First-principles data

triclinic C₁₃H₁₇Br₂N₅O₂Pt [No. 2] was studied in rVV10 (remark: without LO-TO splitting), where its top optical phonon equals 3252 cm-1.
Within MS0, W6PtRh [P4/mmm] is found to have a density of states within about 0.2 eV of the Fermi level of 0.846 states/eV per atom.
Within SevenNet-l3i5 (machine-learned potential), CrMnRh4Al2 [P4/mmm] is found to have a lowest optical phonon at the zone centre (negative if imaginary) of 105.5 cm⁻¹.
Rb2NaLaF6 [I4/m] was studied in PBEsol, where its mean electron mass equals 0.51 m_e.
hexagonal intermetallic SrAgSn [No. 187] was studied in LDA, where its volume equals 25.5 Å³/atom.
tetragonal Mg₄CoSTe₄ [No. 82] was studied in r2SCAN, where its density equals 3.880 g/cm³, its mean distance to the nearest neighbour equals 2.540 Å, its lattice constant a equals 9.795 Å, its lattice constant c equals 6.232 Å and its mean distance from the Co site to its 4 nearest neighbours equals 2.607 Å.
Within RPA@r2SCAN, NaAlTe2 [P-3m1] (remark: doubtful: it includes the strain energy of another functional's geometry) is found to have an energy of formation of -0.84 eV/atom.
Within r2SCAN, tetragonal Cs₂TeAt₆ [No. 139] is found to have a mean electron mass of 0.19 m_e.
Bi2Se3 [C2/m] was studied in r2SCAN+rVV10, where its theoretical smallest direct gap equals 0.774 eV. As measured, Bi2Se3 (rhombohedral, R-3m) has a band gap of 0.3 eV (single crystal).
Within PBEsol, orthorhombic intermetallic MoRu₄Al₃ [No. 65] is found to have a density of states within about 0.4 eV of the Fermi level of 0.400 states/eV per atom.
Within HSE12s, LaHfSbO6 [P312] (remark: doubtful) is found to have a hole mass (harmonic mean over directions) of 2.927 m_e.
ZrTa3C3Si [R3m] was studied in r2SCAN, where its lattice constant a equals 3.174 Å, its lattice constant c equals 35.85 Å, its density equals 11.12 g/cm³ and its mean distance to the nearest neighbour equals 2.275 Å.